DFT results

crystal, symmetry, method, density [g/cm³], energy above competing phases [meV/atom], cohesive energy [eV/atom]
monoclinic MgCd2V2O8, P21/c, r²SCAN, 4.38, 43, 5.02